Simulation summary

GGA-PBEsol gives Mg3Hf2TiIr3Ga3 (space group Imm2) (+3.6% biaxial strain in the (001) plane) (remark: without LO-TO splitting) a maximum zone-center phonon frequency (no LO-TO splitting) of 348 cm^-1.

SevenNet-0 (machine-learned potential) predicts that Ni3IrSc2 (space group R-3m, rhombohedral) has a second-order elastic constant C44 of 30.51 GPa, a Poisson's ratio (Hill) of 0.378, an aggregate compressional wave velocity V_P of 4.657 km s⁻¹, a polycrystalline transverse sound velocity of 2.062 km s⁻¹ and a θ_D^el of 284.3 K.

Hartree-Fock gives Ca2Sb2O7 (calcium pyroantimonate) (space group C2/m, monoclinic) (remark: without LO-TO splitting) a maximum zone-center phonon frequency (no LO-TO splitting) of 969 cm^-1.

MACE-MPA-0 (machine-learned potential) gives Fe2Sr2OS2H2 (space group I4/mmm, tetragonal) a bulk modulus K of 46 GPa.

SG4 gives Hg3Pb3Se5Te (space group P3m1, trigonal) a calculated electronic band gap of 0.00 eV.

r2SCAN meta-GGA gives WMo3O12 (space group P1, triclinic) ((001) plane strained biaxially by -1.5%) a lowest optical phonon frequency at Γ (imaginary shown as negative) of 75.44 cm^-1, a one-third of the trace of the high-frequency dielectric tensor of 5.554 and an orientationally averaged refractive index in the long-wavelength limit of 2.357.

LAK gives ScRu6P4 (space group P-6m2) a formation enthalpy of -0.77 eV/atom.

GGA-PBEsol predicts that RhLaP (space group P63/mmc, hexagonal) has a cell volume per atom of 20.0 Å³/atom.

SCAN predicts that full-Heusler GaFe2Nb has a calculated electronic band gap of 0.60 eV.

r2SCAN+SOC gives AgPdSc4 (space group Cmmm, orthorhombic) a formation enthalpy of -0.35 eV/atom.

PET-OMat-S (machine-learned potential) gives A15 Fe (space group Pm-3n) a lowest optical phonon frequency at Γ (imaginary shown as negative) of 149.7 cm^-1.

DFT-LDA gives Zr3HfCN3 (space group Pm-3m, cubic) a Poisson's ratio (Hill) of 0.239, an aggregate compressional wave velocity V_P of 7.603 km s⁻¹, a polycrystalline transverse sound velocity of 4.455 km s⁻¹ and a θ_D^el of 647.4 K.